First-principles data

SevenNet-0 (machine-learned potential) gives cubic K3Bi (Fm-3m) an energy of formation of -0.35 eV per atom. In experiments on K3Bi (P63/mmc), the formation enthalpy is -226.4 kJ/mol. GGA-PBEsol predicts that WTiO4 (P2/c) has an energy of formation of -2.60 eV per atom. SevenNet-0 (machine-learned potential) predicts that LuCeSn6 (P4/mmm) has an energy of formation of -0.45 eV per atom. SevenNet-0+D3(BJ) (machine-learned potential) predicts that P2Se3 (P21/c) has an energy of formation of -0.01 eV per atom. GGA-PBE gives YV2CoH6 (Amm2) (remark: doubtful: it includes the strain energy of another functional's geometry) an energy of formation of -0.12 eV per atom. DFT-LDA gives lanthanum lutetium oxide (P3m1) an energy of formation of -3.73 eV per atom. SevenNet-0 (machine-learned potential) gives Ca2ZrTiO6 (P4mm) (remark: doubtful: it relaxed to a cell whose proportions differ from the given one's by over 8%) an energy of formation of -3.15 eV per atom. GGA-PBEsol gives Hf2GeSiO8 (I-4) an energy of formation of -2.99 eV per atom. MACE-MPA-0 (machine-learned potential) predicts that PbZnS2 (P3m1) (remark: doubtful: it includes the strain energy of another functional's geometry) has an energy of formation of -0.52 eV per atom. GGA-PBEsol gives Si3As4 (Fd-3m) an energy of formation of 0.12 eV per atom. GGA-PBEsol gives Hf2S3Se (P3m1) (remark: doubtful: it includes the strain energy of another functional's geometry) an energy of formation of -1.33 eV per atom. PBE+U predicts that Eu2Cd2As3 (C2/m) has an energy of formation of -0.76 eV per atom. GGA-PBEsol gives SnZrO3 (P4mm) (remark: doubtful: it includes the strain energy of another functional's geometry) an energy of formation of -2.51 eV per atom. PET-OMat-S (machine-learned potential) predicts that RhPt2Ni (P3m1) has an energy of formation of 0.03 eV per atom. GGA-PBEsol gives Rb2KVF6 (Fm-3m) an energy of formation of -2.85 eV per atom. optB88-vdW predicts that LaRhIn (P-62m) (remark: doubtful: it includes the strain energy of another functional's geometry) has an energy of formation of -0.76 eV per atom.